DFT results

Q: What does DFT-r2SCAN give for a freestanding 1.75 nm thick membrane with (0001) surface orientation, made of MoP (molybdenum phosphide) [P-6m2, #187] (11 atomic layers, Mo-terminated on both sides, T = 300 K, transport along [1-100]) (remark: not checked against measurements)?
A: The ballistic conductance per unit width is 12.7 G₀/nm, the G_ballistic/A is 0.564 ×10¹⁵ S/m², the ballistic conductance per area normalized to the bulk value is 0.950 and the conductivity relative to bulk at the same constant relaxation time is 0.601.

Task: estimate the RPBE on rescaled r²SCAN geometries result for a free-standing 3.08 nm thick (111) film of Rh [Fm-3m] (14 atomic layers, 300 K, current along [10-1]) (remark: not checked against measurements; functionals differ widely on its moments).
Answer: G_ball/W (ΔEF = -0.2 eV) 75.9 G₀/nm, G_ball/W (ΔEF = -0.1 eV) 73.6 G₀/nm, G_ball/W (ΔEF = +0.1 eV) 72.2 G₀/nm and G_ball/W (ΔEF = +0.2 eV) 72.6 G₀/nm